The reaction N-H* + InMe3 → N-InMe2* + CH4 (first ligand exchange) on α-cristobalite SiO2(101) with 4.9 NH2 per nm² (1.63 nm² cell) was studied in HSE06-D3(BJ)//r2SCAN+rVV10 (remark: r2SCAN+rVV10 missed its lab check on barriers; the surface is metastable, as it has a lower form), where its activation barrier (from the adsorbed state) equals 1.38 eV, its transition-state energy (relative to the separated reactants) equals 0.20 eV and its reverse barrier (from the adsorbed products) equals 1.60 eV.

The reaction C4H4N* + H2 → pyrrole + H* at a full inhibitor layer of pyrrole (bound by pyrrole → C4H4N* + ½ H2; 4.6 per nm²) on bare Mo(110) slab (cell footprint 1.54 nm²) was studied in rev-vdW-DF2//r2SCAN+rVV10 (remark: r2SCAN+rVV10 missed its lab check on layers' densities and losses; a higher saddle may lie on the way), where its activation barrier (from the adsorbed state) equals 0.72 eV, its transition-state energy (relative to the separated reactants) equals 0.64 eV and its largest barrier from a minimum on the path itself equals 1.32 eV.

Within HSE06-D3(BJ)//r2SCAN+rVV10, the etch step (*O)(*Si)(*SiH)SiF + HF(g) + H2O(g) → (*O)(*Si)SiF2 + *SiH2 + H2O(g) (HF breaking the Si-Si dimer bond, with H2O as the proton's relay; O inserted in one of its back bonds) on Si(100)-(2×1) slab fully H-capped at the dimers, one H per dimer atom (simulation cell with a 1.18 nm² cross-section parallel to the surface) (remark: r2SCAN+rVV10 missed its lab check on barriers) is found to have an activation barrier (from the adsorbed state) of 1.09 eV, a transition-state energy (relative to the separated reactants) of 0.28 eV and a reverse barrier (from the adsorbed products) of 2.22 eV.

Within r2SCAN+rVV10, the etch step *TiF + *F → TiF2(g) (the Ti is an adatom, and takes F from the terrace) on Ti(0001) at a terrace loading of 0.8 F/nm² (simulation cell with a 1.19 nm² cross-section parallel to the surface) (remark: not checked against measurements; a higher saddle may lie on the way; r2SCAN+rVV10's magnetism here may be an artefact) is found to have an activation barrier of 0.61 eV and a reverse barrier (from the adsorbed products) of 0.08 eV.

The reaction Si-C + NH3 → Si-NH2 + H-C of one molecule with one Si-C bond in H-containing amorphous SiOCN (11 at.% H, simulated as Si40O40N18C10H14) (bond with the minimum transition-state energy among those sampled) was studied in r2SCAN+rVV10 (remark: barely checked against measurements; the glass is a bond-switching model; probably about 0.2 eV too low, to judge by coupled cluster on molecules; includes the molecule's move from another atom, where it may react more easily), where its activation barrier (from the molecule's lowest state beside the bond) equals 0.60 eV.

Within rev-vdW-DF2//r2SCAN+rVV10, the reaction O-H* + CoCp2 → O-Co(C5H5)* + CpH (first ligand exchange) on hydroxylated α-Al2O3(0001), with 15.3 bridging OH per nm² (1.37 nm² cell) (remark: r2SCAN+rVV10 missed its lab check on barriers; a higher saddle may lie on the way; a lower path may exist; a spin crossing wasn't calculated; its electronic state is in doubt; the path was followed in a higher electronic state) is found to have an activation barrier (from the adsorbed state) of 2.67 eV, a transition-state energy (relative to the separated reactants) of 2.01 eV and a reverse barrier (from the adsorbed products) of 0.60 eV.

The reaction OH* + BuSH → SBu* + H2O (BuSH = butanethiol) on Si0.5Ge0.5(100), with OH on each dimer's Si and H on its Ge, on alternate sides of the row (cell footprint 1.22 nm²) was studied in r2SCAN+rVV10 (remark: this method missed its lab check on barriers; one random arrangement of the alloy), where its activation barrier (from the adsorbed state) equals 1.36 eV and its transition-state energy (relative to the separated reactants) equals 0.67 eV.

The reaction Ga (adatom) + Si (top layer) → Ga (top layer) + Si (adatom) (an adatom's exchange into the top layer) on clean Si(001) 2×1 (cell cross-section 2.36 nm² parallel to the surface) was studied in RPBE//r2SCAN+rVV10 (remark: not checked against measurements; a bare dimer is flat rather than buckled in some state), where its activation barrier equals 1.53 eV and its reverse barrier equals 0.83 eV.

The reaction MoO2Cl2 → MoO2Cl* + Cl* (dissociative adsorption) on bare InP(110) facet (cell cross-section 1.47 nm² parallel to the surface) was studied in RPBE//r2SCAN+rVV10 (remark: r2SCAN+rVV10 missed its lab check on barriers), where its activation barrier (from the adsorbed state) equals 0.04 eV, its transition-state energy (relative to the separated reactants) equals -0.19 eV and its reverse barrier equals 0.49 eV.

The etch step (*Ge)GeF3 + HF(g) + NH3(g) → *GeH + GeF4(g) + NH3(g) (HF breaking the last Ge-Ge back bond, with NH3 as the proton's relay; once the site has reacted with 2 HF) on Ge(110) whose top-layer Ge atoms each carry one H (simulation cell with a 1.36 nm² cross-section parallel to the surface) was studied in rev-vdW-DF2//r2SCAN+rVV10 (remark: r2SCAN+rVV10 missed its lab check on barriers; a higher saddle may lie on the way; a lower path may exist; the saddle covers only a later part of the step), where its activation barrier (from the adsorbed state) equals 0.79 eV and its transition-state energy (relative to the separated reactants) equals -0.25 eV.

The reaction Cl* + H* → HCl(g) (recombinative desorption) at the two atoms of one dimer (Si-Cl and Si-H) on otherwise H-covered Si0.75Ge0.25(001)-2×1 (2.41 nm² cell) was studied in r2SCAN+rVV10 (remark: this method missed its lab check on barriers; no saddle was found; one random arrangement of the alloy), where its activation barrier equals 3.04 eV.

The reaction NiCp2 → Ni(C5H5)* + C5H5* (NiCp2 = bis(cyclopentadienyl)nickel) on bare Ru(0001) slab (cell footprint 1.01 nm²) was studied in r2SCAN+rVV10 (remark: this method missed its lab check on barriers; a higher saddle may lie on the way; crowded by its periodic images; the adsorbed molecule has a nearly broken bond), where its activation barrier (from the adsorbed state) equals 0.43 eV.

The reaction Si-N + H2O → Si-OH + H-N of one molecule with one Si-N bond in hydrogenated amorphous silicon carbonitride (SiCN:H) with 21% H (modelled as Si46N32C26H28) (at the bond with the lowest transition state found) was studied in r2SCAN on r2SCAN+rVV10 geometries (remark: barely checked against measurements; the glass is a bond-switching model; this glass's gap and easiest reactions may be those of defects; probably about 0.2 eV too low, to judge by coupled cluster on molecules), where its activation barrier (from the molecule's lowest state beside the bond) equals 0.45 eV.

Within r2SCAN+rVV10, the etch step COF2(g) → COF (on 1 Hf and 1 O) + F (on 2 Hf) (COF2 breaking its C-F bond) on unmodified (001) face of monoclinic-phase HfO2 (simulation cell with a 1.06 nm² cross-section parallel to the surface) (remark: not checked against measurements; no saddle was found; the barrier from the intact adsorbed state is unknown; the surface is metastable, as it has a lower form) is found to have an activation barrier (from the start of the path) of 0.00 eV.

The reaction C3H9Si* + H2O → C3H10OSi + H* at a full inhibitor layer of (dimethylamino)trimethylsilane (bound by SiMe3(NMe2) + H* → SiC3H9* + C2H7N; 2.7 per nm²) on amorphous MoO3 slab with a surface OH density of 4.1 per nm², modeling the native oxide on molybdenum (cell footprint 1.46 nm²) was studied in optB88-vdW//r2SCAN+rVV10 (remark: r2SCAN+rVV10 missed its lab check on layers' densities and losses; an approximate top, which may be no true saddle; one patch of a glass that a learned potential made), where its activation barrier (from the adsorbed state) equals 1.26 eV and its transition-state energy (relative to the separated reactants) equals 0.85 eV.

The reaction Ta-O + NH3 → Ta-NH2 + H-O of one molecule with one Ta-O bond in Ta2O5 with an amorphous structure (single typical site: bond length 2.02 Å, Ta under attack with 6 O neighbors, departing O with 2 Ta neighbors and a bond angle of 167°) was studied in PBE0-D3(BJ) on r2SCAN+rVV10 geometries (remark: barely checked against measurements; a learned potential made the glass; other bonds change too; probably about 0.2 eV too low, to judge by coupled cluster on molecules; the search is unsure in glasses with a metal; includes the molecule's move from another atom, where it may react more easily; the attacked bond doesn't fully break; a higher saddle may lie on the way), where its activation barrier (from the molecule's lowest state beside the bond) equals 2.61 eV.

Within optB88-vdW//r2SCAN+rVV10, the reaction RuO3(OH)* + H2 → RuHO2(OH)2* on TiN(111), with a full layer of O in the places of the next N, and H on one O in three, carrying the product of O-H* + RuO4 → O* and (RuO4·H)* (cell footprint 0.93 nm²) (remark: not checked against measurements; a structure isn't fully relaxed; includes a rearrangement of the surface; the adsorbed molecule has a nearly broken bond; the reference surface relaxed to a lower form) is found to have an activation barrier (from the adsorbed state) of 1.16 eV.

The reaction BuSH → SBu* + H* (by S-H scission, opening one of the surface's Si-N bonds; BuSH = butanethiol) on a-Si3N4 surface bearing 4.3 NH2 groups and 4.3 NH groups per nm² (cell footprint 1.16 nm²) was studied in optB88-vdW//r2SCAN+rVV10 (remark: r2SCAN+rVV10 missed its lab check on barriers; its edge-sharing tetrahedra may be unusually reactive; one patch of a glass that a learned potential made; the slab has a lower form), where its activation barrier (from the adsorbed state) equals 0.76 eV and its transition-state energy (relative to the separated reactants) equals -0.11 eV.

Within PBE0-D3(BJ) on r2SCAN+rVV10 geometries, the reaction In-O + H2O → In-OH + H-O of one molecule with one In-O bond in InGaZnO4 with an amorphous structure (for one 2.19 Å bond chosen as representative, with 6 O around the In under attack and 4 In around the leaving O, at 108°, 112° and 139° to the bond) (remark: barely checked against measurements; a learned potential made the glass; other bonds change too; probably about 0.2 eV too low, to judge by coupled cluster on molecules; the search is unsure in glasses with a metal; includes the molecule's move from another atom, where it may react more easily; the attacked bond doesn't fully break) is found to have an activation barrier (from the molecule's lowest state beside the bond) of 0.91 eV.

Within HSE06-D3(BJ)//r2SCAN+rVV10, the ligand transfer F* + GaCl3 → Cl* + GaFCl2, which hands Cl to a top Zn atom (originally bonded to 4 F and 1 O) on fluorinated wurtzite ZnO(10-10), with 11.9 F per nm² (1.34 nm² cell) (remark: r2SCAN+rVV10 missed its lab check on barriers; a higher saddle may lie on the way; a lower path may exist; a surface atom is also pulled from its site; the barrier may be largely the molecule's release from another site; the surface is metastable, as it has a lower form) is found to have an activation barrier (from the adsorbed state) of 0.65 eV, a transition-state energy (relative to the separated reactants) of -0.49 eV and a reverse barrier (from the adsorbed products) of 0.78 eV.

Within r2SCAN+rVV10, the etch step *TiCl2 + *O + HF(g) + HF(g) → *TiCl2-F + *O-H + HF(g) (HF splitting its H-F bond over TiCl2 and O, with a second HF as the proton's relay) on chlorinated rutile TiO2(110), with 2.6 terminal Cl and 2.6 bridging Cl per nm² (at a site where one Ti atom starts bonded to O at 1.83, O at 1.84, O at 1.96, O at 2.01, Cl at 2.47, Cl at 2.50 Å, 1.15 nm² cell) (remark: not checked against measurements; a barrierless path may exist; a higher saddle may lie on the way; includes the strain of a crowded layer; sensitive to the slab's thickness; the barrier may be largely the molecule's release from another site; the saddle covers only a later part of the step) is found to have an activation barrier (from the adsorbed state) of 1.69 eV and a transition-state energy (relative to the separated reactants) of -0.28 eV.